Simulation summary

compound & space group & case & expt. & method & calculated smallest direct gap [eV] \\
\hline
Pd2TeSeS2 & Pc, no. 7 & - & - & HSE & 1.663 \\
willemite-II silicon nitride & I-43d, no. 220 & +2.4% biaxial strain in the (111) plane, other dimensions held & unstrained Si3N4 (γ, spinel, Fd-3m): band gap 5.05 eV (direct) & PBE0@PBE & 6.018 \\
SnBiSbSe4 & - & two-dimensional structure & - & HSE & 1.154 \\
marcasite-type ruthenium ditelluride & - & - & - & LDA & 1.022 \\
GaAlN2 & P3m1, no. 156 & -1% uniaxial strain along [0001] & - & HSE06@PBE & 4.198 \\
NaBiO2 & C2/c, no. 15 & - & - & HSE06@PBE & 1.969 \\
tetragonal barium acetylide & I4/mmm, no. 139 & - & - & HSE06@PBE & 3.359 \\
YScN2 & P4/mmm, no. 123 & - & - & HSE & 0.953 \\
MgCdTe2 & P3m1, no. 156 & +3% shear strain between [1-100] and [0001] & - & HSE06@PBE & 1.930 \\
Ba2SrSi6N2O12 & P3 & at 12 GPa & - & HSE06@PBE & 7.076 \\
MgCd3Se4 & Amm2 & +3% uniaxial strain along [100] & - & r²SCAN & 1.371 \\
VNbO5 & Pm, no. 6 & - & - & r²SCANh & 2.486 \\
6H-SiC & P63mc & - & SiC (cubic, F-43m): smallest direct gap 6.0 eV (300 K) & revPBE & 3.131 \\
Ge3Si3N8 & Imm2, no. 44 & - & - & PBE+D3(BJ) & 2.053 \\
HfSnO4 & Cmmm, no. 65 & - & - & HSE06@PBE & 3.909 \\
SiGe & Ama2, no. 40 & +4.5% shear strain between [001] and [010] & - & GW (G₀W₀@PBE) & 0.426 \\
NaPdPSe4 & I4/mcm, no. 140 & -1.5% biaxial strain in the (100) plane & - & PBE0@PBE & 2.791 \\
Sc2AlGaO6 & R3 & on the lattice of In2AlGaO6 & - & BLYP & 3.581 \\
SnSiO4 & Cmmm, no. 65 & -2% biaxial strain in the (001) plane & - & r²SCANh & 4.182 \\
YLuO3 & R-3c, no. 167 & on the lattice of LaLuO3 & - & HSE06+D3(BJ)-ATM & 4.661 \\
Pb3Nb2O8 & C2, no. 5 & - & - & HSE & 4.548 \\
rutile-type nickel difluoride & - & - & band gap 9.0 eV & mBJ & 6.395 \\
SnGeS2 & Pmn21, no. 31 & - & - & HSE & 1.768 \\
Y2TaNbO8 & C2, no. 5 & +2.4% biaxial strain in the (010) plane & - & GGA-PBE & 3.802 \\